Calculated properties

## ScTiCu4Ga2 [P4/mmm]
r2SCAN meta-GGA results
remark: metallic, and in good metals electrons carry most of the heat
bulk/shear modulus ratio: 2.50
longitudinal wave velocity: 5.29 km/s
transverse sound velocity: 2.70 km/s
average acoustic velocity: 3.03 km/s
characteristic Debye temperature Θ: 376 K
minimum lattice thermal conductivity: 1.0 W/(m·K)